Compound; System; Theory; Remark; ¹⁷O quadrupole coupling constant (C_Q) [MHz]
a-InGaZnO4; "O atom (bonded to 3 In and 1 Zn; 2.61 Å from the defect) at an O vacancy (charge 0; the missing O was bonded to 3 In and 1 Ga; nearest metals Ga at 1.4 Å, In at 1.9 Å, In at 2.2 Å, In at 2.6 Å and Ga at 3.4 Å)"; LAK on r2SCAN geometries; "such values missed their lab check; a learned potential made the glass"; 1.42